First-principles data

Formula; Symmetry; Case; Functional; Calculated bandgap energy [eV]
VMnSe5; P21/m; on the lattice of NbMnSe5; PBEsol+DMFT; 0.00
HfSeTe3W; Pm, no. 6; -; HSE06; 0.00
C6H12Se2; P-1, no. 2; -; HSE06+D3; 2.77
NiPtRu6; P4/nmm; -; PBEsol; 0.00
silver zinc fluoride Ag3Zn2F7; I4/mmm, no. 139; -; HSE06; 3.17
magnesium beryllium zinc sulfide MgBeZn2S4; I-42m, no. 121; -; HSE06; 4.20
Ge2SeSnTe2; Immm, no. 71; -; HSE06; 0.38
Ag2GaGeO6Y; C2, no. 5; -; HSE06; 2.68